Calculated properties

## CrWMoO9 (P2/m)
TPSS results
calculated band gap: 0.00 eV

## CaHfO<sub>2</sub>F<sub>2</sub>(11-20) slab (R3m), 5.5 Å slab
HSE06@PBE results
ionization potential: 8.22 eV

## TaNbN2 (P-6m2), neutral Nb-on-Ta antisite, 36-atom cell, from the pure elements
DFT-LDA results
remark: doubtful: it includes the strain energy of another functional's geometry
formation energy: 0.05 eV

## perovskite potassium magnesium trifluoride, neutral O<sub>i</sub> center, supercell of 40 atoms
r2SCAN meta-GGA results
calculated widest gap near the Fermi level: 4.182 eV
calculated gap between filled and empty levels: 4.182 eV

## InGa3Se4 (P3m1), neutral Ga vacancy (site 2 of 3), 32-atom cell
PBE+D3(BJ) results
mean outward shift of the defect site's first shell of neighbours: -0.577 Å
largest shift of a host atom: 1.157 Å

## In3Al2P5 (I-4m2)
DFT (PBEsol) results
volume: 23.2 Å³ per atom

## lithium yttrium aluminum silicide LiYAlSi<sub>2</sub> (Imm2), (100) face, 6.0 Å slab
DFT (PBE) results
density of states within about 0.2 eV of the Fermi level: 0.537 states/eV per atom

## SbTaSe<sub>4</sub> (Cm), nanosheet, 1L
PBE+D3(BJ) results
density of states within about 0.2 eV of the Fermi level: 0.283 states/eV per atom